First-principles data

r2SCAN+rVV10 run on Ru(0001), with a quarter layer of O in hcp hollows (2×2), C atom (bonded to 3 H and C) of intact adsorbed BuPO3H2, coverage 0.57 per nm² finished: d_min(C–H) = 1.09 Å, C-H bond length (max) = 1.10 Å, C–C bond length = 1.52 Å, z coordinate relative to the highest non-hydrogen atom of the slab without adsorbate = 2.5 Å
r2SCAN+rVV10 run on HfO2(-111) (monoclinic, fluorinated, F coverage 18.3 nm⁻²), C atom (bonded to 3 H and N; 5.7 Å above the adsorbate-free surface's top heavy atom; one of 5 alike) of intact adsorbed HfCp(NMe2)3, coverage 0.76 per nm² (remark: the surface is metastable, as it has a lower form; a bond of the surface opens) finished: d_min(C–H) = 1.09 Å, C-H bond length (max) = 1.10 Å, carbon–nitrogen bond length = 1.45 Å
r2SCAN+rVV10 run on hydroxylated (-111) face of monoclinic-phase ZrO2 bearing 4.5 bridging OH groups per square nanometer, C atom (bonded to 3 H and In, and to Zr of the surface) of intact adsorbed InMe3, coverage 0.75 per nm² (remark: a bond of the surface opens) finished: d_min(C–H) = 1.09 Å, C-H bond length (max) = 1.10 Å, carbon–indium bond length = 2.26 Å, interatomic distance of the C-Zr bond (adsorbate to substrate) = 2.79 Å, z coordinate relative to the highest non-hydrogen atom of the slab without adsorbate = 1.5 Å